Calculated properties

Crystal; Space group; Case; Method; Remark; Result
N-adsorbed Rh(111) (θ = 5.4 N/nm², initially adsorbate-free surface); -; 0.75 nm² slab cell; r2SCAN+rVV10; "from a provisional projection; r2SCAN+rVV10's magnetism here may be an artefact"; "pre-modification mean ICOHP of the Rh-Rh back bonds that survive, at surface Rh that becomes bonded to 1 added N -1.27 eV; mean ICOHP per intact Rh–Rh back bond in the modified surface, surface Rh carrying 1 added N -1.07 eV"
the reaction CCCHC(CF2)O* → CCCHC(CF)O* + F* on Al/Cu-terminated θ-CuAl2(101); -; -; harmonic transition-state theory on r2SCAN+rVV10//rev-vdW-DF2; the same calculation in rev-vdW-DF2 missed its lab check on barriers; "decadic logarithm of the forward rate coefficient in s⁻¹ at 200 °C 9.3; decadic logarithm of the forward rate coefficient in s⁻¹ at 300 °C 9.8; decadic logarithm of the forward rate coefficient in s⁻¹ at 400 °C 10.1; log10 of the site-normalized backward rate constant in s⁻¹ at unit coverages, 300 °C -8.4"
thermal ALD of TiSi2 on Si/Ti-terminated C54-TiSi2(131) (axes a < b < c) from Ti(N(CH3)2)3Cp, then SiH3N(CH3)2; -; doses: 10 Pa for 2 s then 100 Pa for 10 s, with 5 s purges; a mean-field microkinetic model on rev-vdW-DF2 (worse than guessing on published processes); "this model missed its lab check; the precursor already loosens a ligand as it lands; the model has no sink for the precursor's carbon, so any that stays limits growth; saturation is unsure, as dense layers rebuild the surface; no growth of TiSi2, with solid SiC favoured; that may be false, as this functional puts deposition too far uphill"; "net Si GPC at 100 °C 0.00 atoms/nm²; net Ti GPC at 100 °C 0.00 atoms/nm²; net Si GPC at 200 °C 0.00 atoms/nm²; net Ti GPC at 200 °C 0.00 atoms/nm²; net Si GPC at 300 °C 0.00 atoms/nm²; net Ti GPC at 300 °C 0.00 atoms/nm²"
α-In2Se3-type In2Se2Te QL, atomic order Se-In-Te-In-Se (bottom first); -; coherent P → −P switching at fixed lattice parameters, from the state with the 4-fold metal below and 6-fold above, s the all-atom path length; r2SCAN+rVV10; not checked against measurements; "zX,mid − (zM1 + zM2)/2 at s = 0.29 Å 0.41 angstrom; zX,mid − (zM1 + zM2)/2 at s = 0.57 Å 0.39 angstrom; zX,mid − (zM1 + zM2)/2 at s = 0.87 Å 0.35 angstrom; zX,mid − (zM1 + zM2)/2 at s = 1.12 Å 0.32 angstrom; zX,mid − (zM1 + zM2)/2 at s = 1.46 Å 0.25 angstrom; zX,mid − (zM1 + zM2)/2 at s = 1.76 Å 0.19 angstrom"
fluorinated (-111) face of monoclinic-phase HfO2 carrying 18.3 fluorine atoms per square nanometer; -; "surface Hf atom (bonded to 3 O and 4 F, and to I of the adsorbate; 2.3 Å below the adsorbate-free surface's top heavy atom) beside intact adsorbed HfI4, coverage 0.76 × 10¹⁴ cm⁻²"; PBEsol ΔSCF on r2SCAN+rVV10 geometries; "its lab check passed, but had no case like this; the surface is metastable, as it has a lower form; its calibration, in a metal, may not carry over; at best metastable, as a reacted form is lower; a bond of the surface opens; less sure, as electrons probably drifted into a level that the hole pulls down; less sure for a transition metal in a compound"; binding energy Eb of the hafnium 4f7/2 level with respect to the vacuum level of the surface without adsorbates (calibrated to one measured line) 23.95 eV
a-InGaZnO4 surface at a coverage of 6.9 OH/nm²; -; band of the O-H stretch of OH bonded to Ga and Mo (one mode per cell) at the reacting site before the step O-MoO2Cl* + H2O → O-MoO2(OH)* + HCl (earlier: MoO2Cl2 binds at O-H and loses Cl as HCl), 1.2 nm² per periodic cell; GGA-PBEsol; "not checked against measurements; one small patch, and a learned potential made the glass; rough, from few k-points"; per-cell infrared absorption intensity summed over x and y in the surface plane 16 km/mol
beta-Si3N4; P63/m; Ti(Si)–Al(Si) pair, charge 0, spin 1/2, about C1 symmetry, nucleus: N with 3 Si at 1.74 to 1.76 Å, 2.8 Å from the atom with the most spin; DD-PBE0 on HSE06 geometries; -; "a_iso(¹⁴N) 7.91 MHz; ¹⁴N dipolar HFCC A_dip (A∥ = A_iso + 2A_dip) 6.72 MHz; ¹⁴N quadrupole coupling constant e²qQ/h -1.20 MHz; Voronoi spin population of the atom 0.118 electrons"
Si–N bond cleavage by H3PO4 together with H3O⁺ in the silicon nitride cluster model Si(NH2)2(OH)-N(SiH3)2 in aqueous solution; -; associative route in 1 M pre-associated etchant with 3 extra explicit solvent waters; ωB97M-V/C-PCM//B3LYP-D4; "this method missed its lab check; probably overstates the barrier, as another protonated group would leave first; ωB97M-V's Si-N barriers are far below those from measured etch rates"; "Gibbs energy of activation at 25 °C taken as the largest increase from the reactants or any preceding minimum 42.8 kJ/mol; log10 of the Eyring rate constant per bond (s⁻¹) at 25 °C and 1 M preassociated etchant 5.3"
Pca2₁ HfO2 with 12.5% Y on cation sites, compensated by vacancies on 3.12% of O sites; -; epitaxially strained to the (111) plane of the polar phase at 0% biaxial strain, in its own lowest-energy orientation, single Hf28Y4O62 SQS; LDA; not checked against measurements; "min(apc, bpc, cpc) 5.023 angstrom; median of the three pseudocubic lattice parameters 5.069 angstrom; length of the longest pseudocubic cell edge 5.181 angstrom"
C1 W1; P-6m2; Ta randomly substituted for W, 11.8 defects per 100 lattice sites, i.e. 24% of the W sublattice; GGA-PBEsol; -; "minimum interatomic distance r_min for Ta-Ta pairs 2.84 angstrom; d_min(Ta–W) 2.83 angstrom; d_min(Ta–C) 2.18 angstrom; minimum interatomic distance r_min for W-W pairs 2.83 angstrom; d_min(W–C) 2.15 angstrom; minimum interatomic distance r_min for C-C pairs 2.72 angstrom"
B1 N1; F-43m; primary knock-on nitrogen atom, E_PKA = 35.7 eV, one run, T = 0 K, 184 atoms, CN = 4 (B), initial velocity along [-0.2 -1 -0.57], 29° off the PKA→bonded neighbor vector, impact parameter b = 0.8 Å to B 1.4 Å ahead; r²SCAN; not checked against measurements; excess potential energy ΔE_pot over the pristine lattice at the trajectory's highest-energy snapshot 29.70 eV
(001)-oriented polar orthorhombic Hf0.5Zr0.5O2 (space group Pca2_1) between short-circuited nitrogen-terminated TiN(111) electrodes; -; film thickness 8 cation planes, ordered cation arrangement, misfit strain taken up by rock-salt TiN, sharp interfaces, no domain walls, P measured from cubic fluorite; r2SCAN+rVV10; "not checked against measurements; an electrode reconstructed"; "polarization along the film normal for the mid-film structure at zero electric field, with respect to cubic fluorite 69.0 μC/cm²; electric flux density D at mid-thickness of the film 73.0 μC/cm²; εzz at the film center (relative to bulk at the same in-plane lattice) -0.7 %"
GaN; P63mc; ordered alloy with Sc on 1 of 6 Ga sites, wurtzite structure, neutral Ga5ScN6 cell of symmetry P31m, in shear on (10-10) along [-12-10], other stresses relaxed; HSE06 on r2SCAN geometries; on a coarse k-mesh that may miss the band edges; Eg at the highest stress reached in r2SCAN (highest filled to lowest empty state, 0 if the impurity supplies carriers) 2.67 eV
the gas-phase ligand exchange In(CH3)3 + Si(CH3)3(N(CH3)2) → In(N(CH3)2)(CH3)2 + Si(CH3)4; -; -; ωB97X-D3(BJ); -; "r(In–N) for the bond formed in the first product 2.02 angstrom; MBO of the newly formed In–N bond in product 1 0.99; q_In (Hirshfeld, product 1) 0.60 e; d(Si–C) of the new bond in the second product 1.88 angstrom; Mayer bond order (MBO) of the newly formed Si–C bond in the second product 1.12; Hirshfeld atomic charge of Si in the second reaction product 0.39 e"
B-Gd codoped zincblende AlN with 12.5% and 12.5% of the cations replaced, respectively; -; 0 GPa, Al36B6Gd6N48 quasirandom supercell, single configuration; r2SCAN+rVV10; not checked against measurements; a-axis lattice constant 4.417 angstrom
the reaction CH4* → CH3* + H* on Si-terminated tetragonal MoSi2(112) precovered with 6.5 CH3 per nm²; -; 1.24 nm² cell; harmonic transition-state theory on r2SCAN+rVV10//rev-vdW-DF2; "the same calculation in rev-vdW-DF2 missed its lab check on clean surfaces' barriers; the layer has a lower arrangement that the search missed; the surface itself rearranges; may include a further rebuilding of the surface"; log10(sr) at 300 °C, with sr the reactive sticking coefficient without blocking by the layer -19.2
V_O near the a-SiO2/1L-MoS2 interface; -; molecular O2 reference state, Fermi level at Ev of the MoS2 monolayer, site bonded to 2 Si lying 7.3 Å into amorphous SiO2 from interface 2; HISS; "one site in one model; not checked against measurements"; "defect formation energy in charge state +1 7.10 eV; defect formation energy in charge state 0 6.09 eV"
CoCl2(10-14) with one added CoCl2 unit; -; reaction Co* + 2 Cl* + N2H4(g) → CoCl2(N2H4)(g) at the added Co atom (originally bonded to 4 Cl), 1.49 nm² slab cell; r2SCAN+rVV10; not checked against measurements; ΔE_rxn per atom removed (overall reaction) 0.08 eV
reactant complex of the gas-phase abstraction Cu(Me-amd) + O → Cu(CH3NC(CH3)NCH2) + OH; -; "triplet; Me-amd: N,N'-dimethylacetamidinate"; ωB97X-D3(BJ); -; "entropy with respect to the infinitely separated reactants (298 K, 1 bar) -114.7 J/(mol K); r(Cu–O) for the extra bond linking the two reactants 1.76 angstrom; Mayer bond order of the additional Cu–O bond between the two reactants 1.11; Hirshfeld group charge Q of the atoms originating from the first reactant 0.36 e; α minus β electron population on the first reactant's atoms 0.85"
amorphous ternary oxide containing gallium and zinc in a mole ratio of 1 to 2; -; "O atom (bonded to 1 Ga and 3 Zn; 3.06 Å from the defect) at an O vacancy (charge +2; the missing O was bonded to 1 Ga and 2 Zn; nearest metals Zn at 1.7 Å, Ga at 2.6 Å, Zn at 3.1 Å, Zn at 3.2 Å and Ga at 3.3 Å)"; HSE06 on r2SCAN geometries; "such values missed their lab check; a learned potential made the glass; the sign means little, as η is near 1"; ¹⁷O NMR quadrupolar coupling parameter C_Q -2.42 MHz
formation of Hhfac* and HCOO* from hfac* and HCOOH* on Ir(100); -; Hhfac: hexafluoroacetylacetone (enol), hfac: hexafluoroacetylacetonate; optB88-vdW//rev-vdW-DF2; the same calculation in rev-vdW-DF2 missed its lab check; barrier height from the separately adsorbed reactants 0.13 eV
the reaction Al(CH3)3* → Al(CH3)2* + CH3* on Ru(10-15) precovered with 2.4 Me-amd per nm²; -; 1.69 nm² cell, Me-amd: N,N'-dimethylacetamidinate; harmonic transition-state theory on RPBE//rev-vdW-DF2; "the barrier may be far too high, as the path may not begin at the reactant's lowest pose; any barrier to entering the layer is left out; may be too fast, as any rise to the separated fragments isn't counted"; log10(sr) at 300 °C, with sr the reactive sticking coefficient without blocking by the layer -19.7
cassiterite (SnO2); -; point defect Os(Sn), spin state with total moment 1 μB for defect charge +3 and 0 μB for defect charge +2; r²SCAN; "one charge would lose its carrier to a band; such values missed their lab check"; PL FWHM (0 K, electron capture, initial charge +3) 0.43 eV
gaseous GeCl4(NH3); -; name: amminetetrachlorogermanium; CCSD(T)//ωB97X-D3(BJ); not checked against measurements; "vertical ionization energy 10.88 eV; vertical electron affinity (VEA) 0.60 eV; electron affinity (adiabatic, anion in loosely held pieces) 1.87 eV; vertical detachment energy of the anion (weakly bound fragments) 3.59 eV"
O_i point defect near the interface of a-Al2O3 on a-In3GaZn2O8; -; 2.9 Å into amorphous Al2O3 from interface 2, bonded to 2 Al + 1 In at charge +2 and to 2 Al + 1 Zn at charge -2; HSE; "one site in one model; the defect moves or rebonds away from this site"; "total spin magnetic moment (q = 0) 0.00 μ_B; O–Al bond length, the shortest bond of the O atom, in charge state 0 1.736 angstrom; Q(O) from IAO analysis, charge state 0 -0.87 e"
a shorted capacitor of tetragonal (P42/nmc) Hf0.5Zr0.5O2 (100) between Ta-ended TaN(111) electrodes; -; 8 cation planes thick, ordered alloy, clamped to the polar phase's lattice, pseudocubic indices, fourfold axis in the plane along the polar phase's long axis, rock-salt TaN strained to fit the film, abrupt single-domain model; r2SCAN+rVV10; "not checked against measurements; some inner layers became distorted; an electrode reconstructed"; "polarization along the film normal for the mid-film structure at zero electric field, with respect to cubic fluorite 3.8 μC/cm²; εzz at the film center (relative to bulk at the same in-plane lattice) 0.1 %"
a single Cu adatom on monolayer WS2 under 1.5% of biaxial tension; -; -; transition-state theory on r2SCAN+rVV10; this method missed its lab check on barriers; "jump rate per path along the easiest diffusion direction at 25 °C 1.6e+08 s⁻¹; jump rate per path along the easiest diffusion direction at 100 °C 1.2e+09 s⁻¹; jump rate per path along the easiest diffusion direction at 250 °C 1.3e+10 s⁻¹; jump rate per path along the easiest diffusion direction at 400 °C 4.7e+10 s⁻¹"
diffusion of the pair of substitutional B and a vacancy on Si sites along the coincidence interface of tetragonal MoSi2(110) with Ti-terminated TiN(111); -; periodic interface cell with 4:9 surface cells, 0.1° between the lattices, TiN strain 0.9% × 0.6%; r²SCAN; "this method missed its lab check; an idealized interface"; "Em along [-111] 2.27 eV; in-plane diffusion barrier ⊥ [-111] 2.27 eV; lowest activation energy for migration along the boundary minus that in the bulk 1.65 eV; migration barrier in the easiest direction minus the bulk's, plus the segregation energy -0.11 eV"
Mo; Im-3m; Ti on one Mo site paired with F displaced from the center of a second, vacant Mo site, supercell with 108 lattice sites; r²SCAN; "this method missed its lab check on indium's pairs in Cu and Ag; may include binding to the vacancy beside F"; binding energy of the lowest-energy configuration found (positive = attractive) 0.395 eV
amorphous ternary oxide containing indium and gallium in a mole ratio of 1 to 1; -; "In atom (neighbours O at 2.03, 2.08, 2.22 and 2.22 Å; H at 1.82 Å; nearest metal Ga at 2.92 Å; 1.82 Å from the defect) at an O vacancy holding one H (charge +1; as H on metal; the missing O was bonded to 3 In and 1 Ga; nearest metals In at 2.0 Å, In at 2.1 Å, Ga at 2.4 Å, In at 2.6 Å and In at 3.8 Å)"; LAK on r2SCAN geometries; "such values missed their lab check, which had only other elements; a learned potential made the glass"; "C_Q (e²qQ/h) of ¹¹⁵In 203 MHz; η (EFG) 0.54"
w-AlN; -; Zn(Al)–Mg(Al) pair, charge -1, spin 1/2, about Cs symmetry, nucleus: N with 3 Al at 1.85 to 1.88 Å and 1 Zn at 1.99 Å, 3.2 Å from the atom with the most spin, mean of 2 alike; r2SCAN on HSE06 geometries; in a test radical the isotropic part was over 25% off the all-electron value; "a_iso(¹⁴N) 5.50 MHz; ¹⁴N dipolar HFCC A_dip (A∥ = A_iso + 2A_dip) 3.93 MHz"
amorphous ternary oxide containing indium and gallium in a mole ratio of 3 to 1; -; "O atom (bonded to 2 In and 1 Ga; to 3 In and 1 Ga without the defect; 2.84 Å from the defect) at an O vacancy with one H 3.7 Å away (charge -1; as H on metal; the missing O was bonded to 2 In and 1 Ga; the metals nearest to the vacant site are In at 2.0 Å, In at 2.0 Å, In at 3.4 Å, In at 3.4 Å and In at 3.5 Å)"; r²SCAN; "not checked against measurements; a learned potential made the glass; metals trap two of the electrons, and in HSE06 such forms are almost never as stable as charge +1; without the cell's charged background, about 0.2 eV higher per unit of positive charge; with the core hole its sign may differ"; "O 1s XPS binding energy shift (initial-state approximation) referenced to the mean of all O sites in the defect-free film -0.18 eV; initial-state O 1s core-level shift (CLS) from the same atom's binding energy in the pristine structure -0.14 eV"